Computed values

A Zn atom (bonded to 4 O; 3.60 Å from the defect) at an O vacancy holding one H (charge -1; as H on metal; the missing O was bonded to 4 Zn; nearest metals Zn at 1.6 Å, Zn at 1.7 Å, Zn at 1.7 Å, Zn at 2.2 Å and Zn at 3.5 Å) in amorphous oxide of Ga and Zn in the atomic ratio 1:5 was studied in r2SCAN (remark: not checked against measurements; a learned potential made the glass; metals trap two of the electrons, and in HSE06 such forms are almost never as stable as charge +1; without the cell's charged background, about 0.2 eV higher per unit of positive charge; with the core hole its sign may differ), where its initial-state Zn 1s binding energy relative to the average for zinc in the defect-free film equals 0.33 eV and its Zn 1s binding energy shift in the initial-state approximation, relative to the same atom without the defect equals 0.01 eV.
Within r2SCAN, a Zn atom (bonded to 4 O; 2.40 Å from the defect) at an O vacancy holding two H (charge +2; as one H on metal and a hydroxyl; the missing O was bonded to 2 Ga and 1 Zn; nearest metals Ga at 1.7 Å, Ga at 1.9 Å, Zn at 2.3 Å, Zn at 2.7 Å and Ga at 3.4 Å) in amorphous oxide of Ga and Zn in the atomic ratio 1:1 (remark: not checked against measurements; a learned potential made the glass; without the cell's charged background, about 0.2 eV higher per unit of positive charge; with the core hole its sign may differ) is found to have an initial-state Zn 1s binding energy relative to the average for zinc in the defect-free film of 0.64 eV and a Zn 1s binding energy shift in the initial-state approximation, relative to the same atom without the defect of 0.21 eV.